DFT results

compound  space group  system  theory  remark  E$_{surf}$ [J/m2]
zirconium tin selenide ZrSn$_2$Se$_4$  R$\bar{3}$m, #166  (0001) facet  r2SCAN+rVV10  -  0.14
intermetallic Ca$_2$Cu$_3$Zn$_{14}$  R$\bar{3}$m, #166  (0001) facet  r2SCAN meta-GGA  -  1.12
intermetallic Ta$_2$NbRu$_3$  Pmma, #51  (311) facet  r2SCAN meta-GGA  -  2.31
radium calcium tungsten oxide Ra$_2$CaWO$_6$  Fm$\bar{3}$m, #225  (100) facet  r2SCAN+U  -  1.07
lithium bismuth sulfide LiBiS$_2$  Fd$\bar{3}$m, #227  (110) facet  r2SCAN meta-GGA  -  0.39
Li13Cr3Mn2Si10HF10  P4mm  (110) surface, no spin  r2SCAN meta-GGA  -  0.97
intermetallic Lu$_3$HfPt$_4$Sn$_4$  P$\bar{4}$3m, #215  (111) facet  r2SCAN meta-GGA  -  1.40
ordered Ge$_{0.75}$Si$_{0.25}$O$_2$  P$\bar{4}$2$_1$m, #113  (100) facet  r2SCAN meta-GGA  -  1.18
intermetallic Fe$_8$NiPd$_3$  P4/mmm, #123  (113) facet  r2SCAN meta-GGA  -  2.02
WTc3  P42/mmc  (001) surface  r2SCAN meta-GGA  -  2.98
α-Ta$_5$Si$_3$  I4/mcm, #140  (111) facet  r2SCAN meta-GGA  -  2.78
wurtzite-derived Zn$_3$MoN$_4$  -  (230) facet  r2SCAN meta-GGA  -  1.06
In3Ga3As2P4  I-42d  (110) surface  r2SCAN meta-GGA  -  0.73
SnGe3B12  Imm2  (010) surface  r2SCAN meta-GGA  may be polar  1.91
lithium ruthenium nitride LiRu$_7$N  Imm2, #44  (010) facet  r2SCAN meta-GGA  -  1.19
B$_2$CN  Pmma, #51  (013) facet  r2SCAN meta-GGA  -  2.56
BiSn$_4$PTe$_4$  Cm, #8  (101) facet  r2SCAN meta-GGA  -  0.21
Tl4PdI6  P4/mnc  (112) surface  r2SCAN+rVV10  -  0.23
Sc7Hf2TaN10  P2/m  (10-3) surface  r2SCAN meta-GGA  -  1.51
As$_2$Se$_3$  C2/m, #12  (100) facet  r2SCAN+rVV10  -  0.20
zinc gold indium telluride Zn$_2$AuInTe$_4$  I$\bar{4}$, #82  (100) facet  r2SCAN meta-GGA  -  0.51
cobalt aluminum oxide Co$_2$Al$_4$O$_9$  P$\bar{3}$c1, #165  (10$\bar{1}$4) facet, treated as non-magnetic  r2SCAN meta-GGA  -  2.59
CdIn2TiO6  R3  (01-15) surface  r2SCAN meta-GGA  -  1.27
V4NiB4  C2/m  (100) surface, no spin  r2SCAN meta-GGA  -  4.06
CaY2O4  Fd-3m  (211) surface  r2SCAN meta-GGA  may be polar  1.49
cadmium phosphide CdP$_2$  I4$_1$22, #98  (411) facet  r2SCAN meta-GGA  -  0.73
intermetallic CoCu  P$\bar{3}$m1, #164  (0001) facet  r2SCAN meta-GGA  -  1.62
strontium titanium tantalum oxide Sr$_2$TiTaO$_6$  I4/m, #87  (001) facet  r2SCAN+D3  -  1.57
KNdTi2O6  Fm-3m  (100) surface  r2SCAN+rVV10  perhaps lowered by a distortion  1.28
TaNiIr  Pnma  (013) surface, no spin  r2SCAN meta-GGA  -  2.43
ReMn2B  Cmcm  (113) surface  r2SCAN meta-GGA  -  2.96
MoSi  P-6m2  (10-11) surface  r2SCAN meta-GGA  -  2.57